Simulation summary

Task: estimate the harmonic transition-state theory on r2SCAN+rVV10//rev-vdW-DF2 result for the bond-breaking step that turns adsorbed CH3C(CH3)NH into adsorbed CH3C(CH3)N plus hydrogen adatom on N/Ti-terminated TiN(100) (remark: the same calculation in rev-vdW-DF2 missed its lab check on barriers).
Answer: lg(k_fwd/s⁻¹) at 200 °C 3.2, lg(k_fwd/s⁻¹) at 300 °C 5.0, lg(k_fwd/s⁻¹) at 400 °C 6.2, lg(k_rev/s⁻¹) at 300 °C, site-normalised, unit coverages 7.4 and log10 of the probability of reaction per surface impingement from the gas at 300 °C -2.4

Task: estimate the ωB97M-V//ωB97X-D3(BJ) result for the gas-phase dissociation AlCl(NEtMe)⁻ → AlCl⁻ + NEtMe (remark: not checked against measurements).
Answer: energy of dissociation at 0 K 3.51 eV